First-principles data

r²SCAN ΔSCF predicts that Ti<sub>Hf</sub> in monoclinic HfO<sub>2</sub> (P2<sub>1</sub>/c, no. 14) (charge 0, atom: O with 1 Ti at 1.89 Å and 2 Hf at 2.11 to 2.18 Å, 1.9 Å from the defect) (remark: such values missed their lab check) has a core-level O 1s binding-energy shift (relative to the same site in the perfect crystal) of 0.10 eV, a core-level O 1s binding-energy shift (relative to the mean over O's sites in the perfect crystal) of -0.14 eV, an initial-state part of the O 1s shift (relative to the same site in the perfect crystal) of 0.42 eV and a final-state (screening) part of the O 1s shift (relative to the same site in the perfect crystal) of -0.32 eV.
LAK on r²SCAN geometries gives an In atom (bonded to 5 O; 3.64 Å from the defect) at interstitial H (charge -1; as a hydroxyl; nearest metals In at 2.5 Å, Ga at 2.6 Å, Ga at 2.7 Å, In at 2.8 Å and Ga at 2.9 Å) in amorphous InGaZnO<sub>4</sub> (remark: such values missed their lab check, which had only other elements; a learned potential made the glass; metals trap two of the electrons, and in HSE06 such forms are almost never as stable as charge +1) a quadrupole coupling C_Q of ¹¹⁵In of 126 MHz.
r²SCAN-D4//ωB97X-D3(BJ) gives the prereaction complex for gas-phase formation of PtH(CH<sub>3</sub>)<sub>2</sub>(NH<sub>2</sub>)(CO) from Pt(CH<sub>3</sub>)<sub>2</sub>(CO) and NH<sub>3</sub> by oxidative addition (OA) (total electron spin 0) (remark: not checked against measurements) an enthalpy at 298 K relative to the separated reactants of -109.1 kJ/mol.
r²SCAN predicts that slip by 1/3[1-100] on (0001) in InP (P63mc) (in the glide set) (remark: not checked against measurements) has a unstable stacking fault energy (relaxed only along the normal) of 1099 mJ/m², a fraction of the slip at the energy's maximum (relaxed only along the normal) of 0.5, a greatest restoring stress (relaxed only along the normal) of 14.97 GPa and a fault energy after the whole slip (relaxed only along the normal) of -8.4 mJ/m².